Calculated properties

With WC, we obtain for PtAg3 (space group No. 221) (+1% [001] uniaxial strain) a lowest q = 0 optical phonon frequency ν_opt (minus sign if imaginary) of 113.7 cm-1.

Calculations on Nb2MoCo (space group No. 123) (ε = +3.6% along [001], all other strain components zero) with PBEsol yield a lowest q = 0 optical phonon frequency ν_opt (minus sign if imaginary) of 108.4 cm-1.

With PBEsol, we obtain for Y3AsTe2 (space group No. 164) (biaxially strained by -0.75% in the (0001) plane) a lowest q = 0 optical phonon frequency ν_opt (minus sign if imaginary) of 85.53 cm-1.

With MACE-MPA-0 (machine-learned potential), we obtain for AlB2-type niobium diboride (space group No. 191) (+3.6% shear deformation between [11-20] and [0001]) a lowest q = 0 optical phonon frequency ν_opt (minus sign if imaginary) of 335.2 cm-1.

With r2SCAN, we obtain for B3AlP3As (space group No. 38) (P = 1.5 GPa) a lowest q = 0 optical phonon frequency ν_opt (minus sign if imaginary) of 80.31 cm-1.

Calculations on YTi2N3 (space group I4/mmm) (at 4.5 GPa) with r2SCAN yield a lowest q = 0 optical phonon frequency ν_opt (minus sign if imaginary) of 195.4 cm-1.

Calculations on TeCl3 (space group No. 8) with r²SCAN+D3(BJ) yield a lowest q = 0 optical phonon frequency ν_opt (minus sign if imaginary) of 42.94 cm-1.

With rev-vdW-DF2, we obtain for LiInSeS (space group No. 24) a lowest q = 0 optical phonon frequency ν_opt (minus sign if imaginary) of 71.11 cm-1.

Calculations on ZnCu2SiS4 (space group Pmn21) with PBEsol yield a lowest q = 0 optical phonon frequency ν_opt (minus sign if imaginary) of 63.34 cm-1, a relative permittivity ε_r (electronic contribution, averaged over directions) of 7.692 and a static refractive index n(0) averaged over directions of 2.773.

Calculations on Cd3IrAu2 (space group No. 123) with HSE06 yield a lowest q = 0 optical phonon frequency ν_opt (minus sign if imaginary) of 50.25 cm-1.

With HSE06, we obtain for Rb2CdF2Br2 (space group I4/mmm) (on the lattice of Rb2CdF2Cl2) a lowest q = 0 optical phonon frequency ν_opt (minus sign if imaginary) of 46.40 cm-1.

With MACE-MPA-0 (machine-learned potential), we obtain for IrIn2 (space group No. 12) (biaxially strained by +1.5% in the (001) plane) a lowest q = 0 optical phonon frequency ν_opt (minus sign if imaginary) of 69.73 cm-1.

Calculations on high-pressure clinoenstatite (MgSiO3) (space group C2/c) (-0.75% biaxial strain in the (001) plane) with rigid-ion Morse (force field) yield a lowest q = 0 optical phonon frequency ν_opt (minus sign if imaginary) of 103.3 cm-1.

Calculations on lead(II) telluride (space group No. 194) with GAM yield a lowest q = 0 optical phonon frequency ν_opt (minus sign if imaginary) of -56.62 cm-1.

With HSE06, we obtain for La2Rh (space group No. 166) a lowest q = 0 optical phonon frequency ν_opt (minus sign if imaginary) of 69.16 cm-1.

With rVV10, we obtain for TeBr3 (space group No. 8) (P = 1 GPa) a lowest q = 0 optical phonon frequency ν_opt (minus sign if imaginary) of 36.45 cm-1.

With PBEsol, we obtain for RbSnH (space group No. 11) a lowest q = 0 optical phonon frequency ν_opt (minus sign if imaginary) of 60.33 cm-1.

Calculations on TiSn2S3Se3 (space group No. 146) with r²SCAN+D3(BJ) yield a lowest q = 0 optical phonon frequency ν_opt (minus sign if imaginary) of 61.52 cm-1.

Calculations on CaAuLi (space group No. 44) with PET-OMat-S (machine-learned potential) yield a lowest q = 0 optical phonon frequency ν_opt (minus sign if imaginary) of 46.66 cm-1.

With LDA, we obtain for L21 MgNi2Sb a lowest q = 0 optical phonon frequency ν_opt (minus sign if imaginary) of 106.1 cm-1.

With r²SCAN+D3(BJ), we obtain for Ca3MgO4 (space group No. 65) a lowest q = 0 optical phonon frequency ν_opt (minus sign if imaginary) of 146.0 cm-1, a relative permittivity ε_r (electronic contribution, averaged over directions) of 3.480 and a static refractive index n(0) averaged over directions of 1.866.

Calculations on YCuOSe (space group P4/nmm) (at 2.5 GPa) with r2SCAN yield a lowest q = 0 optical phonon frequency ν_opt (minus sign if imaginary) of 65.27 cm-1, a relative permittivity ε_r (electronic contribution, averaged over directions) of 7.026 and a static refractive index n(0) averaged over directions of 2.651.

Calculations on 4H hexagonal elemental silver (-2.4% [11-20] uniaxial strain) with r2SCAN yield a lowest q = 0 optical phonon frequency ν_opt (minus sign if imaginary) of 45.84 cm-1.

With PET-OMat-S (machine-learned potential), we obtain for Mo8CrW (space group P-1) a lowest q = 0 optical phonon frequency ν_opt (minus sign if imaginary) of 125.2 cm-1.